DFT results

| compound | case | theory | remark | result |
|---|---|---|---|---|
| polar orthorhombic (Pca21) ZrO2 with Ca on 3.12% of the cation sites and compensating vacancies on 1.56% of the O sites | (001)-oriented film at +3% biaxial strain, single Zr31CaO63 special quasirandom structure | r2SCAN+rVV10 | - | effective coordination number of Ca 5.9; mean bond length of Ca 2.335 Å; effective coordination number of Zr 6.3; mean bond length of Zr 2.152 Å; effective coordination number of O 3.2; mean bond length of O 2.156 Å |
| monoclinic (P21/c) Hf0.5Zr0.5O2 with Ca on 6.25% of the cation sites and compensating vacancies on 3.12% of the O sites | stress-free, one quasi-random Hf15Zr15Ca2O62 cell | r2SCAN+rVV10 | - | effective coordination number of Ca 5.8; mean bond length of Ca 2.277 Å; effective coordination number of Hf 6.6; mean bond length of Hf 2.123 Å; effective coordination number of Zr 6.5; mean bond length of Zr 2.134 Å |
| monoclinic (P21/c) ZrO2 with Ca on 3.12% of the cation sites and compensating vacancies on 1.56% of the O sites | stress-free, one quasi-random Zr31CaO63 cell | r2SCAN+rVV10 | - | effective coordination number of Ca 5.9; mean bond length of Ca 2.273 Å; effective coordination number of Zr 6.6; mean bond length of Zr 2.139 Å; effective coordination number of O 3.4; mean bond length of O 2.143 Å |
| wurtzite Al0.67Sc0.33N co-doped with Ca (8.33% of cation sites) and Hf (8.33% of cation sites) | fully relaxed, single Al24Sc16Hf4Ca4N48 SQS | r2SCAN+rVV10 | - | effective coordination number of Ca 4.1; mean bond length of Ca 2.283 Å; effective coordination number of N 3.6; mean bond length of N 1.982 Å |
| tetragonal (P42/nmc) Hf0.5Zr0.5O2 with Ca on 3.12% of the cation sites, compensating vacancies on 1.56% of the O sites and uncompensated vacancies on 3.12% of the O sites | stress-free, one quasi-random Zr16Hf15CaO61 cell | r2SCAN+rVV10 | - | effective coordination number of Ca 6.7; mean bond length of Ca 2.326 Å; effective coordination number of Hf 6.5; mean bond length of Hf 2.129 Å; effective coordination number of Zr 6.4; mean bond length of Zr 2.157 Å |
| HfO2 (polar orthorhombic, No. 29) doped with Ca and Mo on 6.25% and 6.25% of the cation sites respectively | fully relaxed, single Hf28Ca2Mo2O64 SQS | r2SCAN+rVV10 | - | effective coordination number of Ca 6.7; mean bond length of Ca 2.291 Å; effective coordination number of Hf 6.6; mean bond length of Hf 2.127 Å; effective coordination number of Mo 6.1; mean bond length of Mo 1.962 Å |
| antipolar orthorhombic (Pbca) HfO2 with Ca on 3.12% of the cation sites and compensating vacancies on 1.56% of the O sites | stress-free, one quasi-random Hf31CaO63 cell | r2SCAN+rVV10 | - | effective coordination number of Ca 6.0; mean bond length of Ca 2.299 Å; effective coordination number of Hf 6.7; mean bond length of Hf 2.130 Å; effective coordination number of O 3.4; mean bond length of O 2.131 Å |
| antipolar orthorhombic (Pbca) Hf0.5Zr0.5O2 with Ca on 3.12% of the cation sites, compensating vacancies on 1.56% of the O sites and uncompensated vacancies on 1.56% of the O sites | stress-free, one quasi-random Zr16Hf15CaO62 cell | r2SCAN+rVV10 | - | effective coordination number of Ca 6.0; mean bond length of Ca 2.316 Å; effective coordination number of Hf 6.6; mean bond length of Hf 2.125 Å; effective coordination number of Zr 6.5; mean bond length of Zr 2.144 Å |
| vacancy-compensated Ca-doped Hf0.5Zr0.5O2 (monoclinic, P21/c) with 3.12% Ca on cation sites and 1.56% vacancies on O sites | fully relaxed, single Zr16Hf15CaO63 SQS | r2SCAN+rVV10 | - | effective coordination number of Ca 5.9; mean bond length of Ca 2.270 Å; effective coordination number of Hf 6.7; mean bond length of Hf 2.124 Å; effective coordination number of Zr 6.6; mean bond length of Zr 2.138 Å |
| a (111) superlattice of perovskite SrTiO3 and CaTiO3 | 2 and 2 cation planes in turn, stress-free, space group P1 | r2SCAN+rVV10 | not checked against measurements | effective coordination number of Ca 8.5; largest displacement of Ca from its ideal site 0.18 Å; mean bond length of Ti 1.953 Å; shortest bond of Ti 1.920 Å; effective coordination number of Ti 6; largest displacement of Ti from its ideal site 0.06 Å |
| polar orthorhombic (Pca21) Hf0.5Zr0.5O2 with Ca on 3.12% of the cation sites and compensating vacancies on 1.56% of the O sites | in-plane lattice fixed to the polar phase's (001) plane at 0% biaxial strain, most stable orientation of this phase, one Zr16Hf15CaO63 special quasirandom structure | r2SCAN+rVV10 | - | effective coordination number of Ca 6.0; mean bond length of Ca 2.298 Å; effective coordination number of Hf 6.7; mean bond length of Hf 2.129 Å; effective coordination number of Zr 6.6; mean bond length of Zr 2.143 Å |
| P42/nmc-phase HfO2 whose cation sites are 6.25% Ca and whose O sites are 3.12% vacant, the vacancies compensating the dopant | in-plane lattice fixed to the polar phase's (111) plane at +2% biaxial strain, most stable orientation of this phase, one Hf30Ca2O62 special quasirandom structure | r2SCAN+rVV10 | the tetragonal cell is distorted, and is tetragonal only on average | effective coordination number of Ca 7.0; mean bond length of Ca 2.386 Å; effective coordination number of Hf 6.6; mean bond length of Hf 2.137 Å; effective coordination number of O 3.4; mean bond length of O 2.145 Å |
| vacancy-compensated Ca-doped Hf0.5Zr0.5O2 (monoclinic, P21/c) with 6.25% Ca on cation sites and 3.12% vacancies on O sites | in-plane lattice fixed to the polar phase's (001) plane at 0% biaxial strain, most stable orientation of this phase, one Hf15Zr15Ca2O62 special quasirandom structure | r2SCAN+rVV10 | - | effective coordination number of Ca 5.8; mean bond length of Ca 2.279 Å; effective coordination number of Hf 6.6; mean bond length of Hf 2.120 Å; effective coordination number of Zr 6.5; mean bond length of Zr 2.132 Å |
| perovskite SrTiO3:Ca (4 Ca_Sr per 8 f.u.) | one quasi-random cell, (001) film at 0% biaxial strain, space group Pm | r2SCAN+rVV10 | not checked against measurements; for one orientation of the dopants | effective coordination number of Ca 8.2; largest displacement of Ca from its ideal site 0.45 Å; mean bond length of Ti 1.941 Å; shortest bond of Ti 1.829 Å; effective coordination number of Ti 5.7; largest displacement of Ti from its ideal site 0.16 Å |
| (Ca, F) co-doped anatase TiO2 (1 Ca_Ti + 2 F_O in 16 f.u.) | minimum-energy configuration among those examined, no residual stress, sp. gr. P-4m2 | r2SCAN+rVV10 | not checked against measurements | effective coordination number of Ca 6; largest displacement of Ca from its ideal site 0.00 Å; largest displacement of O from its ideal site 0.42 Å; largest displacement of F from its ideal site 0.67 Å |
| antipolar orthorhombic (Pbca) HfO2 with Ca on 3.12% of the cation sites and compensating vacancies on 1.56% of the O sites | clamped to the polar phase's (001) plane at +1% biaxial strain, in its own lowest orientation, one quasi-random Hf31CaO63 cell | r2SCAN+rVV10 | - | effective coordination number of Ca 6.0; mean bond length of Ca 2.308 Å; effective coordination number of Hf 6.7; mean bond length of Hf 2.134 Å; effective coordination number of O 3.4; mean bond length of O 2.135 Å |